Calculated properties

RP-structured Sr₃Ti₂O₇ (fully optimized at 0 GPa, I4/mmm space group) was studied in PBEsol (remark: not checked against measurements), where its lowest Γ-point optical phonon frequency (24-atom cell, no LO-TO splitting) equals 51 cm-1 and its maximum optical phonon frequency at Γ (24-atom cell, LO–TO splitting neglected) equals 814 cm-1.
Ti-site-substituted BaTiO₃ in the perovskite structure (1 Zr per 8 f.u.) (fully optimized at 0 GPa, R3m space group) was studied in PBEsol (remark: not checked against measurements), where its lowest Γ-point optical phonon frequency (40-atom cell, no LO-TO splitting) equals 92 cm-1 and its maximum optical phonon frequency at Γ (40-atom cell, LO–TO splitting neglected) equals 787 cm-1.
Within PBEsol, magnesium- and antimony-doped TiO₂ anatase (1 Mg and 2 Sb in place of titanium in 8 formula units) (lowest-energy config. found, stress σ = 0, s.g. P2) (remark: not checked against measurements) is found to have a lowest Γ-point optical phonon frequency (24-atom cell, no LO-TO splitting) of 65 cm-1 and a maximum optical phonon frequency at Γ (24-atom cell, LO–TO splitting neglected) of 822 cm-1.
rutile TiO2 with 2 La for Ti and 2 interstitial Li in 8 formula units (lowest arrangement found, stress-free, space group Ima2) was studied in PBEsol (remark: not checked against measurements), where its lowest Γ-point optical phonon frequency (26-atom cell, no LO-TO splitting) equals 46 cm-1 and its maximum optical phonon frequency at Γ (26-atom cell, LO–TO splitting neglected) equals 847 cm-1.
RP-structured Sr₅Ti₄O₁₃ ((001) film at -3% biaxial strain, space group Ccce) was studied in PBEsol (remark: not checked against measurements), where its lowest Γ-point optical phonon frequency (44-atom cell, no LO-TO splitting) equals 65 cm-1 and its maximum optical phonon frequency at Γ (44-atom cell, LO–TO splitting neglected) equals 865 cm-1.
TiO₂ in the rutile structure ((110) film, -2% epitaxial strain, Imma phase) was studied in PBEsol (remark: not checked against measurements), where its lowest Γ-point optical phonon frequency (24-atom cell, no LO-TO splitting) equals 46 cm-1 and its maximum optical phonon frequency at Γ (24-atom cell, LO–TO splitting neglected) equals 835 cm-1.
anatase TiO2 with 2 In for Ti and 2 Ta for Ti in 8 formula units (lowest arrangement found, stress-free, space group P-1) was studied in PBEsol (remark: not checked against measurements), where its lowest Γ-point optical phonon frequency (24-atom cell, no LO-TO splitting) equals 46 cm-1 and its maximum optical phonon frequency at Γ (24-atom cell, LO–TO splitting neglected) equals 841 cm-1.
Within PBEsol, Ba-site-substituted BaZrO₃ in the perovskite structure (2 Ca per 8 f.u.) (one quasi-random cell, stress-free, space group Pmm2) (remark: not checked against measurements) is found to have a lowest Γ-point optical phonon frequency (40-atom cell, no LO-TO splitting) of 57 cm-1 and a maximum optical phonon frequency at Γ (40-atom cell, LO–TO splitting neglected) of 778 cm-1.
Within PBEsol, SrZrO₃ (perovskite) (+3% biaxial strain in the (001) film plane, Pnma symmetry) (remark: not checked against measurements) is found to have a lowest Γ-point optical phonon frequency (20-atom cell, no LO-TO splitting) of 72 cm-1 and a maximum optical phonon frequency at Γ (20-atom cell, LO–TO splitting neglected) of 750 cm-1.
Within PBEsol, SrHfO₃ perovskite (2 Nb_Hf + 1 Sr vacancy per 8 f.u.) (lowest-energy config. found, stress σ = 0, s.g. P1) (remark: not checked against measurements) is found to have a lowest Γ-point optical phonon frequency (39-atom cell, no LO-TO splitting) of 67 cm-1 and a maximum optical phonon frequency at Γ (39-atom cell, LO–TO splitting neglected) of 841 cm-1.
BaTiO₃ (perovskite) ((110) thin film, +2% in-plane biaxial strain, Cm symmetry) was studied in PBEsol (remark: not checked against measurements), where its lowest Γ-point optical phonon frequency (20-atom cell, no LO-TO splitting) equals 86 cm-1 and its maximum optical phonon frequency at Γ (20-atom cell, LO–TO splitting neglected) equals 760 cm-1.
a rutile cell of 16 TiO₂ formula units with 2 Ti replaced with Al and 1 O atom removed (lowest arrangement found, (101) film strained 50% of the way to the lattice of RuO2, space group P1) was studied in PBEsol (remark: not checked against measurements; the rutile cell can't hold a distortion that may lower it; for one orientation of the dopants), where its lowest Γ-point optical phonon frequency (47-atom cell, no LO-TO splitting) equals 53 cm-1 and its maximum optical phonon frequency at Γ (47-atom cell, LO–TO splitting neglected) equals 888 cm-1.